Q: What does HSE06 give for a stack of monoclinic ZrO2(010) between TiN(001) electrodes (interface-1) (remark: one small model of the interface; this method failed its lab check on electron barriers)?
A: The hole barrier from the Fermi level to the oxide's VBM is 4.64 eV.

Q: What does rev-vdW-DF2 with HSE06 band edges give for Er incorporated on the B sublattice in h-boron nitride (with the pure elements as reservoirs) (remark: not converged with the cell's size; the guest's 4f shell is frozen; not checked against measurements)?
A: The formation energy with Fermi level in mid gap is 3.45 eV and the most stable charge with Fermi level in mid gap is 0.00 e.